Simulation summary

DFT-r2SCAN predicts that rhombohedral Mg3Au15Zn7In3 (R3) has a calculated band-gap energy of 0.00 eV.
DFT-r2SCAN predicts that trigonal Hg2TiTeS (P-3m1) has a calculated band-gap energy of 0.00 eV.
HSEsol predicts that triclinic Bi2Mg16Cd7Te23 (P1) has a calculated band-gap energy of 1.57 eV.
DFT-HSE06 predicts that orthorhombic Li7BiSe2 (Ibam) has a calculated band-gap energy of 1.86 eV.
DFT-r2SCAN predicts that rhombohedral Sr3Ca4Zn8Os(CO3)16 (R-3) has a calculated band-gap energy of 1.84 eV.
DFT-r2SCAN gives orthorhombic MgRhIn2 (Cmcm) a calculated band-gap energy of 0.00 eV.
DFT-HSE06 predicts that monoclinic Co4Sc3Cr2V3O16 (P2) has a calculated band-gap energy of 2.78 eV.
DFT-HSE06 gives triclinic GdCuGe24Si32P5H (P1) a calculated band-gap energy of 0.57 eV.